- amorphous Ga-Zn oxide (Ga:Zn = 5:1), Ga atom (neighbours O at 1.85, 1.86 and 1.88 Å; H at 1.55 Å; nearest metal Zn at 2.98 Å; 1.55 Å from the defect) at interstitial H (charge -1; as H on metal; nearest metals Ga at 1.5 Å, Zn at 2.0 Å, Ga at 3.0 Å, Ga at 3.3 Å and Ga at 3.3 Å): r2SCAN (remark: such values missed their lab check; a learned potential made the glass; usually not the lowest form at this charge; includes a lasting rearrangement of the glass) quadrupole coupling C_Q of ⁷¹Ga -24.4 MHz, field-gradient asymmetry η 0.25
- amorphous In-Ga oxide (In:Ga = 1:5), Ga atom (bonded to 5 O; 3.54 Å from the defect) at interstitial H (charge -1; as a hydroxyl; nearest metals Ga at 2.4 Å, Ga at 2.7 Å, In at 2.7 Å, Ga at 2.8 Å and In at 3.2 Å): r2SCAN (remark: such values missed their lab check; a learned potential made the glass; it may ionize in a larger cell; metals trap two of the electrons, and in HSE06 such forms are almost never as stable as charge +1) quadrupole coupling C_Q of ⁷¹Ga 8.2 MHz, field-gradient asymmetry η 0.55
- amorphous multicomponent oxide with In, Ga and Zn cations in a mole ratio of 1:4:1, Ga atom (bonded to 5 O; 2.45 Å from the defect) at interstitial H (charge -1; as a hydroxyl; nearest metals Ga at 2.3 Å, Ga at 2.5 Å, Ga at 2.5 Å, Ga at 2.9 Å and In at 3.3 Å): LAK on r²SCAN geometries (remark: such values missed their lab check; a learned potential made the glass; metals trap two of the electrons, and in HSE06 such forms are almost never as stable as charge +1; includes a lasting rearrangement of the glass; the sign means little, as η is near 1) quadrupole coupling C_Q of ⁷¹Ga -23.6 MHz
- amorphous multicomponent oxide with In, Ga and Zn cations in a mole ratio of 2:3:1, Ga atom (with a share of the trapped electrons; neighbours O at 1.86, 1.90 and 1.91 Å; nearest metal In at 2.61 Å; 1.95 Å from the defect) at an O vacancy with one H 4.2 Å away (charge -1; as H on metal; the missing O was bonded to 2 In and 2 Ga; the metals nearest to the vacant site are In at 1.6 Å, Zn at 1.8 Å, Ga at 1.9 Å, Ga at 3.1 Å and Ga at 3.6 Å): r2SCAN (remark: such values missed their lab check; a learned potential made the glass; it may ionize in a larger cell; metals trap two of the electrons, and in HSE06 such forms are almost never as stable as charge +1) quadrupole coupling C_Q of ⁷¹Ga -14.2 MHz, field-gradient asymmetry η 0.46